{"formula": "Pd3AgCu2Au2", "sg": "R3m", "xc": "SevenNet-0 (machine-learned potential)", "volume [Å³/atom]": 16}
{"formula": "CdHg2S2Se", "sg": "R3m", "case": "-1.5% biaxial strain in the (0001) plane", "xc": "PBEsol", "strain energy per atom [meV/atom]": 3.620, "average of the two in-plane principal stresses (tension taken as positive) [GPa]": -1.399}
{"formula": "Fe2Co9Pd", "sg": "P3m1", "xc": "PBEsol", "volume [Å³/atom]": 11}
{"formula": "Co2Pd2Cu3", "sg": "Imm2", "case": "uniaxially strained by -1% along [100]", "xc": "PBEsol", "volume [Å³/atom]": 12}
{"formula": "C4H7BrINS2", "sg": "Cc", "case": "6 GPa", "xc": "r2SCAN+D3(BJ)", "maximum distance from H to its first-shell neighbors [Å]": 1.094, "relative volume change [%]": -19.81}
{"formula": "Ga2Al3O8", "sg": "C2/m", "xc": "r2SCAN", "shortest Al–X distance (X in the first shell) [Å]": 1.866, "maximum distance from Al to its first-shell neighbors [Å]": 1.954}
{"formula": "La6BiSe8", "sg": "Fm-3m", "xc": "MS-PBEl", "DOS within ~0.4 eV of EF [states/eV per atom]": 0.533}
{"formula": "γ-Cu9In4", "case": "7.5 GPa", "xc": "PBEsol", "volume [Å³/atom]": 14}
{"formula": "Ta3SiC", "sg": "Cmcm", "xc": "HSE06", "remark": "without LO-TO splitting", "highest-frequency Γ mode without LO–TO splitting [cm⁻¹]": 763}
{"formula": "Na2CdGeSe2Te2", "sg": "Fmm2", "xc": "r2SCAN", "calculated band gap Eg [eV]": 0.4}
{"formula": "GeSn2Zn3O6", "sg": "P4mm", "case": "1 GPa", "xc": "rev-vdW-DF2", "calculated direct gap Eg,dir [eV]": 1.987}
{"formula": "Cd2Be4Se3Te3", "sg": "P3m1", "xc": "MS-B86bl", "average electron effective mass [m_e]": 0.19}
{"formula": "TiPtCo2", "sg": "P21/m", "xc": "r2SCAN", "formation energy per atom [eV per atom]": -0.5}
{"formula": "Mg3SnSe4", "sg": "I-42m", "xc": "r2SCAN", "hole effective mass (harmonic mean over directions) [m_e]": 0.741}
{"formula": "ScCu4Sb2", "sg": "P42/mnm", "xc": "PET-OMat-S (machine-learned potential)", "c44 [GPa]": 12.68, "Hill-averaged Poisson ratio": 0.418, "longitudinal wave velocity of the polycrystalline aggregate [km s⁻¹]": 3.890, "vt (polycrystal) [km s⁻¹]": 1.463, "θD from elastic constants [K]": 191.6}
{"formula": "ScTaCoSi2", "sg": "C2/m", "case": "(010)-plane biaxial strain: -1%", "xc": "MACE-MPA-0 (machine-learned potential)", "volume [Å³/atom]": 15}
{"formula": "In3PAsSb", "sg": "Pm", "case": "uniaxially strained by -2.4% along [100]", "xc": "B1WC", "remark": "doubtful", "optical constant k at λ = 589 nm": 0.639}
{"formula": "In5BAs4Sb2", "sg": "P3m1", "xc": "LDA", "volume [Å³/atom]": 27}
{"formula": "Hf2Co2Ag", "sg": "P4/mbm", "xc": "PET-OMat-S (machine-learned potential)", "remark": "without LO-TO splitting", "highest-frequency Γ mode without LO–TO splitting [cm⁻¹]": 236}
{"formula": "Au4Ni3", "sg": "Cm", "xc": "PBEsol+DMFT", "largest long-lived d-shell local moment in the paramagnetic state [μB]": 0.418, "maximum short-time (τ = 0) d-shell moment [μB]": 1.018, "m*/m_band": 2.683}
{"formula": "RuCoNiCu2Al5", "sg": "Amm2", "case": "uniaxially strained by -1.2% along [001]", "xc": "HSE06", "DOS within ~0.2 eV of EF [states/eV per atom]": 0.195, "DOS spin polarization near EF [%]": 11.01, "largest atomic spin magnetic moment [μB]": 1.363}
{"formula": "NaPrRuH6", "sg": "P4/nmm", "xc": "r2SCAN+SOC", "largest atomic spin magnetic moment [μB]": 1.879, "magnitude of the largest atomic orbital magnetic moment [μB]": 0.572}
{"formula": "LuSeH", "sg": "P-6m2", "xc": "SCAN", "volume [Å³/atom]": 15}
{"formula": "Hf2ZrSn2Se10", "sg": "P-3m1", "case": "(0001)-plane biaxial strain: -1%", "xc": "r2SCAN+D3(BJ)", "calculated band gap Eg [eV]": 0.6}